Ir3Ni3Ta2 (Pmmm) by r²SCAN → Ta-site Vzz 5.84 ×10²¹ V/m², EFG asymmetry parameter η at the Ta site 0.84, unsigned quadrupole coupling constant (QCC) of Ta 448 MHz, highest nuclear quadrupole resonance frequency of tantalum 88.7 MHz